Simulation summary

formula  space group  method  remark  E$_f$ [eV/atom]
Ta$_6$CN$_5$  #38  PET-MAD-S 1.6 (machine-learned potential)  -  -1.2
LaLu2In3  P4/mmm  DFT (r2SCAN)  -  -0.6
ZnMg$_2$SSe$_2$  #36  TPSS  doubtful: it includes the strain energy of another functional's geometry  -1.2
NiAsSe  #31  SevenNet-0 (machine-learned potential)  -  -0.3
CuLaAs  #194  DFT (r2SCAN)  -  -1.1
BaCa3O4  P4/mmm  hybrid DFT (HSE06)  -  -2.8
YInO$_2$  #166  SCAN  doubtful: it includes the strain energy of another functional's geometry  -1.9
GaCaH$_5$  #216  PBEsol+D3  -  -0.3
PbAg2Se2  I4/mmm  PET-OMat-S (machine-learned potential)  -  -0.2
HgNaCsTe$_2$  #119  hybrid DFT (HSE06)  -  -0.8
ordered In$_{0.5}$Ga$_{0.5}$Al$_2$NAs$_2$  #8  DFT (PBEsol)  doubtful: it relaxed to a cell whose proportions differ from the given one's by over 8%  -0.3
YKSe$_2$  #164  hybrid DFT (HSE06)  -  -2.0
Ga$_2$MgSeS$_2$Te  #1  rMS-RPBEl  -  -0.7
Pt$_2$ScSi$_2$  #12  r2SCAN+SOC  -  -1.0
TaCu3  P4/mmm  PET-OMAD-S (machine-learned potential)  -  0.1
Sb$_2$AsS$_2$  #12  DFT-LDA  doubtful: it includes the strain energy of another functional's geometry  -0.2